| compound | system | theory | remark | result |
|---|---|---|---|---|
| amorphous SiO2 with 4.1 OH per nm² | MoCl5 adsorbed on a full inhibitor layer of phenylphosphonic acid (bound by PhPO3H2 + OH* → PC6H6O3* + H2O; 3.4 per nm²), less one molecule per cell,, 1.45 nm² cell | transition-state theory on HSE06-D3(BJ)//r2SCAN+rVV10 | not checked against measurements; one patch of a glass that a learned potential made; the slab has a lower form; with estimated vibrations | Arrhenius desorption activation energy of the intact molecule at 400 °C 1.91 eV; common logarithm of k_des in s⁻¹ for the molecularly adsorbed species leaving intact at 250 °C -0.8; common logarithm of k_des in s⁻¹ for the molecularly adsorbed species leaving intact at 400 °C 3.3; common logarithm of k_des in s⁻¹ for the molecularly adsorbed species leaving intact at 550 °C 5.9 |
| amorphous Si3N4 with 4.3 NH2 and 4.3 NH per nm² | dichlorobis(cyclopentadienyl)hafnium adsorbed, 1.16 nm² cell | transition-state theory on optB88-vdW//r2SCAN+rVV10 | not checked against measurements; one patch of a glass that a learned potential made; the reference surface relaxed to a lower form; the slab has a lower form | Arrhenius desorption activation energy of the intact molecule at 250 °C 0.97 eV; common logarithm of k_des in s⁻¹ for the molecularly adsorbed species leaving intact at 150 °C 6.2; common logarithm of k_des in s⁻¹ for the molecularly adsorbed species leaving intact at 250 °C 8.4; common logarithm of k_des in s⁻¹ for the molecularly adsorbed species leaving intact at 350 °C 9.9; common logarithm of k_des in s⁻¹ for the molecularly adsorbed species leaving intact at 450 °C 11.0 |
| ruthenium (0001) with 100% of its fcc hollows filled by adsorbed H | (cyclopentadienyl)tris(dimethylamido)hafnium adsorbed, 1.01 nm² cell | transition-state theory on r2SCAN+rVV10 | not checked against measurements; a lower, reacted state exists; another reaction may be faster | Arrhenius desorption activation energy of the intact molecule at 250 °C 0.95 eV; log₁₀ of the Arrhenius prefactor for desorption of the intact molecule, in s⁻¹, at 250 °C 19.2; common logarithm of k_des in s⁻¹ for the molecularly adsorbed species leaving intact at 150 °C 7.8; common logarithm of k_des in s⁻¹ for the molecularly adsorbed species leaving intact at 250 °C 10.0; common logarithm of k_des in s⁻¹ for the molecularly adsorbed species leaving intact at 350 °C 11.4; common logarithm of k_des in s⁻¹ for the molecularly adsorbed species leaving intact at 450 °C 12.4 |
| bare W(110) | tetrakis(dimethylamido)molybdenum adsorbed on a full inhibitor layer of aniline (bound by aniline → C6H6N* + ½ H2; 2.0 per nm²), 1.48 nm² cell | transition-state theory on optB88-vdW//r2SCAN+rVV10 | not checked against measurements; with estimated vibrations | Arrhenius desorption activation energy of the intact molecule at 250 °C 0.96 eV; common logarithm of k_des in s⁻¹ for the molecularly adsorbed species leaving intact at 150 °C 7.2; common logarithm of k_des in s⁻¹ for the molecularly adsorbed species leaving intact at 250 °C 9.4; common logarithm of k_des in s⁻¹ for the molecularly adsorbed species leaving intact at 350 °C 10.9 |
| amorphous Al2O3 with 7.2 OH per nm² | ethanol adsorbed, 1.11 nm² cell | transition-state theory on ωB97M-V//r2SCAN+rVV10 | not checked against measurements; one patch of a glass that a learned potential made; the slab has a lower form | Arrhenius desorption activation energy of the intact molecule at 250 °C 1.07 eV; common logarithm of k_des in s⁻¹ for the molecularly adsorbed species leaving intact at 150 °C 4.5; common logarithm of k_des in s⁻¹ for the molecularly adsorbed species leaving intact at 250 °C 6.9; common logarithm of k_des in s⁻¹ for the molecularly adsorbed species leaving intact at 350 °C 8.6; common logarithm of k_des in s⁻¹ for the molecularly adsorbed species leaving intact at 450 °C 9.7 |